Mg3Zn3TeSe5 (space group P31m), Sb substituting for Se (next to 1 Mg and 3 Zn), 6.67% Sb by r2SCAN → lattice parameter a 7.208 Å, cell parameter along the c axis 6.877 Å, average bond length at the dopant site (4 nearest neighbors) 2.644 Å, atomic volume change ΔΩ/Ω<sub>0</sub> 1.345 %
tetragonal Au<sub>2</sub>Ti(110) surface (space group #139), 9.7 Å film by PBEsol → surface formation energy 1.42 J m⁻²